Al2Cu (Immm), (110) surface, 6.8 Å film by MACE-MPA-0 (machine-learned potential) -> surface energy 0.64 J/m^2
orthorhombic ordered InSe0.75S0.25 (Pmn2_1, No. 31), free-standing 2D crystal, 2 ML by HSE06@PBE -> theoretical bandgap energy 1.76 eV
nickeline (nickel arsenide) by DFT (PBEsol) -> density of states within about 0.4 eV of the Fermi energy 0.573 states/eV per atom
InGa2As3 (Cm), Se substituting for As (next to 4 Ga), under +0.8% of biaxial strain in the (10-10) plane ({211} on the underlying cubic axes), 1 in 12 by PET-MAD-S 1.6 (machine-learned potential) -> energy of substitution -0.18 eV
In2AlNSb2 (I-4m2), (100) surface, 4.1 Å film by DFT (r2SCAN) -> density of states within about 0.2 eV of the Fermi energy 0.180 states/eV per atom
FeB-type titanium monosilicide(1 0 0) surface (Pnma, No. 62), 9.7 Å thick film by DFT (PBE) -> work function Φ 2.93 eV
rhombohedral zinc silicon nitride(11-20) surface (R-3m, No. 166), 5.7 Å thick film by revPBE+D3(BJ) -> theoretical min. direct gap 1.371 eV
rhombohedral ordered GaTe0.5S0.5 (R3m, No. 160), free-standing 2D crystal, 4 ML by r2SCAN+D3(BJ) (remark: doubtful) -> electron affinity 5.67 eV
Sn2GeZnO4 (Pm), sheet, 2 layers by r2SCAN+rVV10 -> theoretical bandgap energy 1.40 eV
orthorhombic ordered Zr0.5Ti0.5Sn(1 0 0) surface (Pmn2_1, No. 31), 8.5 Å thick film by PET-MAD-S 1.6 (machine-learned potential) -> surface energy 1.24 J/m^2
cubic ordered Si0.5Sn0.5(1 1 0) surface (F-43m, No. 216), d_slab = 6.4 Å, hydrogen termination by DFT (PBEsol) -> distance between the slab's top and bottom atomic planes, not counting H 4.184 Å, smallest separation between two non-hydrogen atoms 2.578 Å
orthorhombic Zn2CdO3(0 1 0) surface (Imm2, No. 44), 20.0 Å thick film by DFT (PBEsol) -> surface energy 0.97 J/m^2
anti-ThCr2Si2-type BiLa2O2, neutral v_La, 25-atom cell, chemical potentials of the pure elements by PET-MAD-S 1.6 (machine-learned potential) -> formation energy 6.30 eV
Sn3Si5C4 (Pm) by rSCAN (remark: doubtful: it includes the strain energy of another functional's geometry) -> heat of formation 0.62 eV/atom
rhombohedral CuCoHf2Ge2(11-20) surface (R3m, No. 160), 8.2 Å thick film by DFT (r2SCAN) -> electron affinity 4.11 eV
hexagonal MoTaC2 (P-6m2, No. 187), Nb_Ta, 25% Nb doping by DFT (r2SCAN) -> lattice parameter along the a axis 2.973 Å, length of lattice vector c 5.695 Å, ⟨d⟩ from the doped site to its 6 NNs 2.274 Å, relative variation of the volume per atom 0.097 %
antifluorite Rb2S (Fm-3m), I substituting for S, 6.25% I by DFT (PBEsol) -> lattice parameter along the a axis 7.741 Å, ⟨d⟩ from the doped site to its 8 NNs 3.646 Å, relative variation of the volume per atom 2.989 %
B2 LuAu (Pm-3m), Zr substituting for Lu, 12.5% Zr by DFT (PBE) -> lattice parameter along the a axis 3.524 Å, ⟨d⟩ from the doped site to its 8 NNs 2.992 Å, relative variation of the volume per atom -1.221 %
orthorhombic ordered Ga0.5Al0.5Sb(0 1 0) surface (Pmc2_1, No. 26), 7.5 Å thick film by DFT (r2SCAN) -> mean nearest-neighbour distance 2.629 Å, slab thickness between the outermost nuclei 5.586 Å, shortest interatomic distance d_min 2.600 Å
Al2PSb (R3m), (11-20) surface, 6.2 Å film by hybrid DFT (HSE06) -> ionisation energy 5.49 eV
rhombohedral Cd4CsP3(11-20) surface (R-3m, No. 166), 8.7 Å thick film by PBE+D3(BJ) -> ionisation energy 3.75 eV
trigonal Al2InP3 (P3m1, No. 156) by DFT (r2SCAN) (remark: doubtful: it includes the strain energy of another functional's geometry) -> heat of formation -0.59 eV/atom
cubic cesium bismuthide (Fm-3m, No. 225) by DFT (PBE) -> lattice parameter along the a axis 9.518 Å, density ρ 4.682 g/cm3, mean nearest-neighbour distance 4.121 Å, mean nearest-neighbour (NN) distance of bismuth for a coordination number of 8 4.121 Å; vs experiment: a = 9.31 Å (BiF3 type), density = 4.92 g/cm³ (β)
trigonal ordered GaAs0.5Sb0.5(11-20) surface (P3m1, No. 156), 4.2 Å thick film by DFT (PBE) -> theoretical bandgap energy 1.51 eV; vs experiment: bulk GaAs0.5Sb0.5 (alloy, F-43m): band gap = 0.81 eV